Computed values

Within MACE-MPA-0 (machine-learned potential), Al1 Ba2 O6 Os1 in Fm$\bar{3}$m (remark: not the ground state) is found to have a lowest zone-center optical phonon frequency (negative if imaginary) of 128.7 cm-1.
Fe2PtPdNi4 in Amm2 was studied in PET-OMat-S (machine-learned potential), where its lowest zone-center optical phonon frequency (negative if imaginary) equals 98.82 cm-1.
Na1 P1 Sn1 in P6$_3$mc ((10$\bar{1}$0) biaxial strain, ε = +3%) was studied in PBE, where its lowest zone-center optical phonon frequency (negative if imaginary) equals 23.29 cm-1.
Ge1 Si1 in Pmma ((001) biaxial strain, ε = +1%) was studied in GFN1-xTB (tight binding), where its lowest zone-center optical phonon frequency (negative if imaginary) equals 85.04 cm-1.
Na2NbOsO6 in R-3 was studied in MACE-MPA-0 (machine-learned potential), where its lowest zone-center optical phonon frequency (negative if imaginary) equals 50.74 cm-1.
As2 In6 P3 Sb1 in P31m was studied in PET-MAD-S 1.6 (machine-learned potential), where its lowest zone-center optical phonon frequency (negative if imaginary) equals 48.76 cm-1.
Within MACE-MPA-0 (machine-learned potential), Ta3GeO8 in I-42m is found to have a lowest zone-center optical phonon frequency (negative if imaginary) of -168.1 cm-1.
Ge1 Mg1 N2 in R$\bar{3}$m ((0001) biaxial strain, ε = -2%) was studied in vdW-DF-C09, where its lowest zone-center optical phonon frequency (negative if imaginary) equals 233.8 cm-1.
Within MACE-MPA-0 (machine-learned potential), Au2 In1 in I4/mmm (fixed Au$_2$Al cell) is found to have a lowest zone-center optical phonon frequency (negative if imaginary) of 121.2 cm-1.
B5 In1 P6 in Cm was studied in PET-OMat-S (machine-learned potential), where its lowest zone-center optical phonon frequency (negative if imaginary) equals 61.07 cm-1.
Within PET-OMAD-S (machine-learned potential), MgHg3S2Se2 in P3m1 is found to have a lowest zone-center optical phonon frequency (negative if imaginary) of 16.15 cm-1.
Within PET-OMat-S (machine-learned potential), Na3BiO4 in Cmmm is found to have a lowest zone-center optical phonon frequency (negative if imaginary) of 36.12 cm-1.
Co2 Hf1 Si2 in I4/mmm (under uniaxial strain of +2.4% in the [001] direction, other dimensions fixed) was studied in PBEsol, where its lowest zone-center optical phonon frequency (negative if imaginary) equals 134.2 cm-1.
Mg1 O6 Si2 Zn1 in Cm was studied in rigid-ion Morse (force field), where its lowest zone-center optical phonon frequency (negative if imaginary) equals 143.2 cm-1.
Within MACE-MPA-0 (machine-learned potential), TaSiGe2 in P3m1 (remark: doubtful: it relaxed to a cell whose proportions differ from the given one's by over 8%) is found to have a lowest zone-center optical phonon frequency (negative if imaginary) of -42.27 cm-1.
Within PET-OMat-S (machine-learned potential), an ultrathin sheet of Cl2 Pb1 (biaxial strain ε$_∥$ = +3%) is found to have a lowest zone-center optical phonon frequency (negative if imaginary) of 56.48 cm-1.